First-principles data

crystal & case & functional & remark & open-circuit longitudinal sound velocity along the c axis [km/s] \\
\hline
In-doped wurtzite AlN with In on 16.7% of cation sites & (0001) film, in-plane biaxial strain +1%, a single quasi-random Al40In8N48 configuration & r2SCAN+rVV10 & not checked against measurements & 9.41 \\
Sc-doped wurtzite GaN with Sc on 41.7% of cation sites & zero pressure, one Ga28Sc20N48 SQS & DFT (PBEsol) & not checked against measurements & 6.71 \\
wurtzite Ga0.75Sc0.25N with compensating vacancies on 2.08% of the cation sites and compensating vacancies on 2.08% of the N sites & stress-free, one quasi-random Ga35Sc12N47 cell & HSE06 hybrid DFT & not checked against measurements & 7.26 \\
wurtzite-structure Al0.75Sc0.25N containing 8.33 at.% magnesium and 8.33 at.% hafnium relative to total cations & zero pressure, one Al28Sc12Hf4Mg4N48 SQS & r2SCAN meta-GGA & - & 7.85 \\